DFT results

zinc-blende ZnS [F-43m], Cl on S's site next to a vacancy of Zn
functional: HSE06
association energy (E_F = E_v + E_g/2, positive if bound): 1.49 eV
association energy (n-type limit, E_F = E_c, positive if bound): 1.49 eV
association energy (neutral defects, positive if bound): 3.49 eV

In6IrSr [Pmma], (100) face, In-terminated, with SrIrIn2 beneath
functional: r2SCAN
work function Φ: 3.7 eV